Simulation summary

compound, symmetry, system, method, result
Sr2ZrTaO6, P4/mmm, -, AM05, density of states within about 0.2 eV of the Fermi level 0.185 states/eV per atom
LiIrGa2, Fm-3m, -, PBEsol, density of states within about 0.2 eV of the Fermi level 0.386 states/eV per atom; mean Fermi velocity 8.172 10⁵ m/s; shear modulus (Hill average) 44.58 GPa; Young's modulus (Hill average) 121.1 GPa; elastic constant C11 161.9 GPa; elastic constant C12 131.7 GPa
SbBN2, No. 187, -, optB88-vdW, density of states within about 0.2 eV of the Fermi level 0.475 states/eV per atom; mean Fermi velocity 4.590 10⁵ m/s
Mo3Al, Immm, +4.5% shear strain between [010] and [001], PBE, density of states within about 0.2 eV of the Fermi level 0.775 states/eV per atom; mean Fermi velocity 3.650 10⁵ m/s; energy relative to the unstrained cell 6.748 meV/atom; shear stress 3.047 GPa
WNbS2Se2, -, nanosheet, PBE, density of states within about 0.2 eV of the Fermi level 0.589 states/eV per atom
titanium monosilicide, No. 65, (010)-plane biaxial strain: -0.8%, PBEsol, "density of states within about 0.2 eV of the Fermi level 0.552 states/eV per atom; energy relative to the unstrained cell 1.441 meV/atom; mean in-plane stress, positive in tension -1.723 GPa"
Co4HfZrSi4, No. 65, -, PBE, density of states within about 0.2 eV of the Fermi level 0.507 states/eV per atom
ordered Sn0.25Ge0.375Si0.375, No. 8, uniaxial strain ∥ [100]: -0.5%, vdW-DF2, "density of states within about 0.2 eV of the Fermi level 0.062 states/eV per atom; energy relative to the unstrained cell 0.199 meV/atom; uniaxial stress, positive in tension -0.485 GPa"
NbWSe2Te2, P3m1, -3% biaxial strain in the (0001) plane, rSCAN, density of states within about 0.2 eV of the Fermi level 0.699 states/eV per atom
HfTa2NbC4, No. 8, (001)-plane biaxial strain: -2.25%, LDA, "density of states within about 0.2 eV of the Fermi level 0.310 states/eV per atom; energy relative to the unstrained cell 26.96 meV/atom; mean in-plane stress, positive in tension -18.08 GPa"
SnSSe, No. 160, -, rVV10, density of states within about 0.2 eV of the Fermi level 0.334 states/eV per atom; mean Fermi velocity 5.659 10⁵ m/s
NbWMoS6, Cm, -1.5% biaxial strain in the (010) plane, r2SCAN+D3(BJ), "density of states within about 0.2 eV of the Fermi level 0.308 states/eV per atom; energy relative to the unstrained cell 4.087 meV/atom; mean in-plane stress, positive in tension -2.268 GPa"